compound	symmetry	theory	C44 [GPa]	Poisson's ratio νH in the Hill approximation	aggregate compressional wave velocity VP [km/s]	polycrystalline shear wave velocity [km/s]	θD from elastic constants [K]
TaCo4Ga3	I4/mmm, #139	PET-OMat-S (machine-learned potential)	99.70	0.311	5.094	2.665	381.0